Calculated properties

Within LAK on r2SCAN geometries, a Zn atom (bonded to 4 O at 1.93 to 2.01 Å) in amorphous InGaZnO4 (defect-free, quenched sample 5) (remark: such values missed their lab check; a learned potential made the glass) is found to have a ⁶⁷Zn C_Q of -8.4 MHz.